Computed values

Within r2SCAN, the (110) surface of Ta2Mo [I4/mmm] is found to have a surface energy of 2.72 J/m².
Within r2SCAN, the (11-20) surface of Sr2Au3In4 [P-62m, no. 189] is found to have a surface energy of 0.82 J/m².
The (21-31) surface of ordered In1.5Ga0.5O3 [R-3, no. 148] was studied in r2SCAN+rVV10 (remark: may be polar), where its surface energy equals 1.46 J/m².
Within r2SCAN+rVV10, the (001) surface of BaAg2SiS4 [I222, no. 23] is found to have a surface energy of 0.52 J/m².
The (211) surface of actinium oxyfluoride (AcOF) [F-43m, no. 216] was studied in r2SCAN, where its surface energy equals 1.00 J/m².
Within r2SCAN, the (100) surface of chalcopyrite silver indium telluride (remark: perhaps lowered by a distortion) is found to have a surface energy of 0.37 J/m².
Within r2SCAN+rVV10, the (10-14) surface of In3Te [R-3m, no. 166] is found to have a surface energy of 0.40 J/m².
The (10-10) surface of CaAg3Ga2 [P6/mmm, no. 191] was studied in r2SCAN, where its surface energy equals 0.91 J/m².